According to r²SCAN+rVV10, the reaction Mg(C5H5)2(g) + NH2* → NH(MgC5H5)* + C5H6(g) (exchange with a surface group; the two bonds swap partners) at a surface Ga atom on otherwise H-covered Al0.25Ga0.75N(0001) (H on three top atoms in four, a neighbouring Ga bears H, 1.04 nm² cell) (remark: one random arrangement of the alloy; the saddle covers only a later part of the step; the surface rearranged as it relaxed) has a TS distance between the Mg and N atoms that become bonded of 2.01 Å, a TS distance between the C and H atoms that become bonded of 1.25 Å, a TS bond length r(Mg–C), shortest of 5 bonds broken in the reaction of 3.24 Å, a TS bond length r(Mg–C), longest of 5 bonds broken in the reaction of 4.33 Å, a R(N-H) in the transition-state geometry, bond broken of 1.66 Å and a lower bound on the imaginary frequency of the transition state of 599 cm⁻¹.